DFT results

Calculations on Ti4O3NF4 in #123 with r2SCAN, from the optical spectrum yield a Drude plasma frequency of 2.79 eV.
With r2SCAN+rVV10, from the optical spectrum, we obtain for Ca2In2N in #166 a Drude plasma frequency of 4.53 eV.